First-principles data

| Formula | Symmetry | Functional | Remark | Result |
|---|---|---|---|---|
| Ti₂W₂C₃ (titanium tungsten carbide) | C2/m, monoclinic | MACE-MPA-0 (machine-learned potential) | - | Voigt–Reuss–Hill shear modulus 134.9 GPa; VRH Young's modulus 344.0 GPa; Poisson's ratio (Voigt–Reuss–Hill average) 0.275; longitudinal wave velocity of the polycrystalline aggregate 6.471 km/s; transverse wave speed cT in a polycrystalline solid 3.605 km/s; θD from the mean sound velocity 530.8 K |
| Cu-Au compound Cu₃Au₅ | Amm2, orthorhombic | EAM (force field) | - | Voigt–Reuss–Hill shear modulus 40.08 GPa; VRH Young's modulus 113.2 GPa; highest Γ-point phonon frequency of the simulation cell 193.3 cm^-1; mixing enthalpy (reference states: Cu and Au, both in space group P63/mmc) -88.27 meV atom⁻¹; Poisson's ratio (Voigt–Reuss–Hill average) 0.413; longitudinal wave velocity of the polycrystalline aggregate 4.014 km/s |
| YNi₂SiP | I4mm, tetragonal | MACE-MPA-0 (machine-learned potential) | - | Voigt–Reuss–Hill shear modulus 72.04 GPa; VRH Young's modulus 182.4 GPa; elastic stiffness coefficient c11 234.0 GPa; elastic stiffness coefficient c12 55.14 GPa; elastic stiffness coefficient c13 94.92 GPa; elastic stiffness coefficient c33 211.2 GPa |
| ZrRu2SiGe | I4mm | MACE-MPA-0 (machine-learned potential) | - | Voigt–Reuss–Hill shear modulus 47.97 GPa; VRH Young's modulus 130.5 GPa; highest Γ-point phonon frequency of the simulation cell 376.5 cm^-1; energy relative to the composition-weighted average of ZrRu₂Si₂ and ZrRu₂Ge₂ in their I4/mmm forms 4.438 meV atom⁻¹; Poisson's ratio (Voigt–Reuss–Hill average) 0.360; longitudinal wave velocity of the polycrystalline aggregate 5.256 km/s |
| FePd4 | I4/m | MEAM (force field) | - | Voigt–Reuss–Hill shear modulus 45.38 GPa; VRH Young's modulus 125.4 GPa; elastic stiffness coefficient c11 223.0 GPa; elastic stiffness coefficient c12 143.2 GPa; elastic stiffness coefficient c13 161.2 GPa; elastic stiffness coefficient c33 213.5 GPa |
| Ti2Co3Ge | P63/mmc | SevenNet-0 (machine-learned potential) | - | Voigt–Reuss–Hill shear modulus 57.82 GPa; VRH Young's modulus 157.8 GPa; elastic stiffness coefficient c11 283.4 GPa; elastic stiffness coefficient c12 140.8 GPa; elastic stiffness coefficient c13 146.4 GPa; elastic stiffness coefficient c33 308.9 GPa |
| CaNbBi₂O₈ (calcium niobium bismuth oxide) | Cmmm, orthorhombic | SevenNet-0 (machine-learned potential) | - | Voigt–Reuss–Hill shear modulus 54.83 GPa; VRH Young's modulus 141.8 GPa; Poisson's ratio (Voigt–Reuss–Hill average) 0.293; longitudinal wave velocity of the polycrystalline aggregate 5.366 km/s; transverse wave speed cT in a polycrystalline solid 2.901 km/s; θD from the mean sound velocity 396.0 K |
| ordered CdGa₄Sb₄Te₀.₅S₀.₅ | Pm, monoclinic | PET-OMAD-S (machine-learned potential) | - | Voigt–Reuss–Hill shear modulus 23.59 GPa; VRH Young's modulus 60.70 GPa; highest Γ-point phonon frequency of the simulation cell 304.9 cm^-1; energy relative to the composition-weighted average of CdGa₄Sb₄S and CdGa₄Sb₄Te in their R3m forms -0.721 meV atom⁻¹; Poisson's ratio (Voigt–Reuss–Hill average) 0.286; longitudinal wave velocity of the polycrystalline aggregate 3.767 km/s |
| Pb₂SnS₂Se | P3̄m1, trigonal | SevenNet-l3i5 (machine-learned potential) | - | Voigt–Reuss–Hill shear modulus 23.33 GPa; VRH Young's modulus 60.74 GPa; elastic stiffness coefficient c11 81.15 GPa; elastic stiffness coefficient c12 31.50 GPa; elastic stiffness coefficient c13 41.55 GPa; elastic stiffness coefficient c33 68.86 GPa |
| ordered In₀.₆Ga₀.₄Te | C2/m, monoclinic | PET-MAD-S 1.6 (machine-learned potential) | - | Voigt–Reuss–Hill shear modulus 19.98 GPa; VRH Young's modulus 51.34 GPa; Poisson's ratio (Voigt–Reuss–Hill average) 0.285 |
| Ca-Au-Ag-Ga compound Ca₂Au₄AgGa₃ | P4̄m2, tetragonal | PET-OMAD-S (machine-learned potential) | - | Voigt–Reuss–Hill shear modulus 14.02 GPa; VRH Young's modulus 39.77 GPa; elastic stiffness coefficient c11 90.22 GPa; elastic stiffness coefficient c12 65.75 GPa; elastic stiffness coefficient c13 81.51 GPa; elastic stiffness coefficient c33 120.4 GPa |
| Hf-Mo-Ru compound Hf₂MoRu | P4/mmm, tetragonal | PET-OMat-S (machine-learned potential) | - | Voigt–Reuss–Hill shear modulus 64.25 GPa; VRH Young's modulus 171.9 GPa; elastic stiffness coefficient c11 268.1 GPa; elastic stiffness coefficient c12 142.1 GPa; elastic stiffness coefficient c13 124.5 GPa; elastic stiffness coefficient c33 266.9 GPa |
| GaAl5P4As2 | P3m1 | DFT-PBEsol | - | Voigt–Reuss–Hill shear modulus 44.50 GPa; VRH Young's modulus 113.0 GPa; elastic stiffness coefficient c11 149.9 GPa; elastic stiffness coefficient c12 52.53 GPa |
| Ti-Cu-Al compound TiCuAl | P6̄m2, hexagonal | EAM (force field) | doubtful: it relaxed to a cell whose proportions differ from the given one's by over 8% | Voigt–Reuss–Hill shear modulus 22.63 GPa; VRH Young's modulus 59.95 GPa; elastic stiffness coefficient c11 84.01 GPa; elastic stiffness coefficient c12 42.69 GPa; elastic stiffness coefficient c13 25.80 GPa; elastic stiffness coefficient c33 169.8 GPa |
| Fe₁₁Si (iron silicide) | Cmmm, orthorhombic | MACE-MPA-0 (machine-learned potential) | - | Voigt–Reuss–Hill shear modulus 92.19 GPa; VRH Young's modulus 239.4 GPa; Poisson's ratio (Voigt–Reuss–Hill average) 0.298; longitudinal wave velocity of the polycrystalline aggregate 6.496 km/s; transverse wave speed cT in a polycrystalline solid 3.483 km/s; θD from the mean sound velocity 510.1 K |
| Ta3W5 | Im-3m | PET-MAD-S 1.6 (machine-learned potential) | - | Voigt–Reuss–Hill shear modulus 81.77 GPa; VRH Young's modulus 215.5 GPa; elastic stiffness coefficient c11 299.8 GPa; elastic stiffness coefficient c12 145.6 GPa; elastic stiffness coefficient c44 85.05 GPa; highest Γ-point phonon frequency of the simulation cell 181.4 cm^-1 |